{"compound": "FePt2Ni", "space_group": "P-6m2", "method": "SevenNet-l3i5 (machine-learned potential)", "volume [Å^3/atom]": 14}
{"compound": "ZrVIrSi2", "space_group": "I-4m2", "method": "DFT-PBEsol", "volume [Å^3/atom]": 15}
{"compound": "lanthanum titanium trioxide (LaTiO3)", "space_group": "P-3m1", "system": "at 5 GPa", "method": "DFT-PBE", "magnetization M [μB/atom]": 0.2, "experiment": "LaTiO3 (phase not stated) at ambient pressure: saturation moment per atom 0.0014 μB (polycrystal, 4.2 K, weak ferromagnet, approximate value)"}
{"compound": "Ag3Cu3Sn2", "space_group": "Pm", "method": "DFT-PBEsol", "D(E) averaged from about 0.2 eV below to about 0.2 eV above E_F [states/eV per atom]": 0.281}
{"compound": "SnPbGe2", "space_group": "Cm", "method": "BLYP", "D(E) averaged from about 0.4 eV below to about 0.4 eV above E_F [states/eV per atom]": 0.143}
{"compound": "lead disulfide (PbS2)", "space_group": "I4/mcm", "method": "SevenNet-l3i5 (machine-learned potential)", "volume [Å^3/atom]": 24}
{"compound": "lithium hexachloroniobate (LiNbCl6)", "space_group": "R-3", "method": "DFT-PBEsol", "lowest zone-center optical phonon frequency (negative if imaginary) [cm-1]": 72.69, "average electronic part of the relative permittivity": 4.396, "mean long-wavelength refractive index": 2.096, "birefringence (n_e − n_o)": 0.045}
{"compound": "α-tungstic oxide", "space_group": "P4/nmm", "system": "(001) biaxial strain, ε = -3%", "method": "SevenNet-0 (machine-learned potential)", "elastic strain energy [meV per atom]": 37.03, "mean biaxial stress (tension positive) [GPa]": -13.22}
{"compound": "ordered Mg2Si0.5Ge0.5", "space_group": "P4/mmm", "system": "-1.5% axial strain in the [100] direction", "method": "DFT-PBE", "lowest zone-center optical phonon frequency (negative if imaginary) [cm-1]": 135.8}
{"compound": "RuNiGe2", "space_group": "P4/mmm", "system": "+3% (001) biaxial strain, out-of-plane dimension fixed", "method": "MS2", "D(E) averaged from about 0.2 eV below to about 0.2 eV above E_F [states/eV per atom]": 0.598}
{"compound": "AgCuGa2Se4", "space_group": "I-4", "system": "(001) biaxial strain, ε = +2%", "method": "DFT-PBEsol", "volume [Å^3/atom]": 23}
{"compound": "CdPbO2", "space_group": "P2_1/m", "method": "hybrid DFT (HSE06)", "computed band gap [eV]": 1.9}